| Crystal | Symmetry | System | Theory | Result |
|---|---|---|---|---|
| PbSi<sub>3</sub>C<sub>2</sub>Ge<sub>2</sub> | P3m1 | - | GGA-PBE | D<sub>calc</sub> 5.762 g/cm^3; average nearest-neighbor distance 2.206 angstrom; a-axis lattice constant 3.208 angstrom; unit-cell parameter c 14.90 angstrom; mean bond length between the Pb site and its 10 nearest neighbours 3.211 angstrom |
| HfWN<sub>2</sub> | P-6m2 | - | GGA-PBE | D<sub>calc</sub> 14.58 g/cm^3; average nearest-neighbor distance 2.211 angstrom; a-axis lattice constant 2.947 angstrom; unit-cell parameter c 5.908 angstrom; mean bond length between the Hf site and its 6 nearest neighbours 2.346 angstrom |
| AgGeN | P6<sub>3</sub>mc | - | GGA-PBE | D<sub>calc</sub> 7.351 g/cm^3; average nearest-neighbor distance 2.251 angstrom; a-axis lattice constant 3.028 angstrom; unit-cell parameter c 11.07 angstrom; mean bond length between the Ge site and its 3 nearest neighbours 1.939 angstrom |
| Heusler TiFe2Sn | Fm-3m | +0.5% biaxial strain in the (001) plane | GGA-PBEsol | D<sub>calc</sub> 8.640 g/cm^3; average nearest-neighbor distance 2.590 angstrom; d<sub>min</sub>(Sn–first shell) 2.590 angstrom; maximum first-shell Sn–neighbour separation r<sub>max</sub> 2.590 angstrom; (001) out-of-plane strain -0.357 % |